Crystal; Symmetry; Case; Theory; Remark; Result
monoclinic HfTa2Se6; C2/m, #12; -; rVV10; -; density of states within about 0.2 eV of the Fermi level 0.530 states/eV per atom
VSb3Se8; R-3m; sheet, 2 layers; r2SCAN; doubtful; "density of states within about 0.2 eV of the Fermi level 0.263 states/eV per atom; spin polarisation near the Fermi level 1.47 %"
(100) tetragonal CaLa2Pt2 surface; P4/mbm, #127; 11.9 Å thick film; HISS+SOC; -; density of states within about 0.2 eV of the Fermi level 0.686 states/eV per atom
(100) monoclinic Mo3Al8 surface; C2/m, #12; 9.0 Å thick film; LDA; -; density of states within about 0.2 eV of the Fermi level 0.603 states/eV per atom
(0001) rhombohedral V2WMo2 surface; R-3m, #166; 13.3 Å thick film; r2SCAN; -; density of states within about 0.2 eV of the Fermi level 0.690 states/eV per atom
MnSn; P6/mmm; (10-11) surface, 4.2 Å film; HSE06; doubtful; "density of states within about 0.2 eV of the Fermi level 0.409 states/eV per atom; spin polarisation near the Fermi level 4.38 %"
(010) monoclinic NbVC surface; C2/m, #12; 4.5 Å thick film; HSE06; -; density of states within about 0.2 eV of the Fermi level 0.430 states/eV per atom
(10-10) hexagonal MgSc2B6 surface; P6/mmm, #191; 9.3 Å thick film; vdW-DF-cx; -; density of states within about 0.2 eV of the Fermi level 0.247 states/eV per atom
MnNi3Ga; -; thin (110)-oriented layer, thickness: approx. 8 Å, indexing: ordered cell, substitution: Pt for outermost Ni; PBEsol; doubtful: the cells may differ in a second way, such as a distortion that only some of them made, so their differences needn't come from the stated change; "density of states within about 0.2 eV of the Fermi level 0.735 states/eV per atom; spin polarisation near the Fermi level -18.18 %; largest spin moment on one atom 3.762 μB"
orthorhombic LaRu2B2; Fddd, #70; -; PBEsol; -; "density of states within about 0.2 eV of the Fermi level 0.432 states/eV per atom; shear modulus (Hill average) 57.64 GPa; Young's modulus (Hill average) 156.4 GPa; Poisson's ratio (Hill average) 0.356; longitudinal speed of sound in a polycrystal 5.632 km/s; transverse speed of sound in a polycrystal 2.660 km/s"
(0001) trigonal CdSb2 surface; P-3m1, #164; 16.4 Å thick film; LDA; -; density of states within about 0.2 eV of the Fermi level 0.548 states/eV per atom
(001) orthorhombic Ag2Cu surface; Fmmm, #69; 16.4 Å thick film; BEEF-vdW; -; density of states within about 0.2 eV of the Fermi level 0.270 states/eV per atom
MgNbCo2; -; thin (110)-oriented layer, ≈11-Å-thick layer; r2SCAN; -; "density of states within about 0.2 eV of the Fermi level 0.622 states/eV per atom; spin polarisation near the Fermi level 25.38 %; largest spin moment on one atom 1.313 μB"
(100) monoclinic Hf2Te surface; C2/m, #12; 22.6 Å thick film; HSE06; -; density of states within about 0.2 eV of the Fermi level 0.446 states/eV per atom
(101) tetragonal Ti5PdSb2 surface; I4/mcm, #140; 11.5 Å thick film; r2SCAN; -; density of states within about 0.2 eV of the Fermi level 1.129 states/eV per atom
(110) tetragonal Hf2NbGe surface; P4/mmm, #123; 9.8 Å thick film; vdW-DF3-opt2; -; density of states within about 0.2 eV of the Fermi level 0.893 states/eV per atom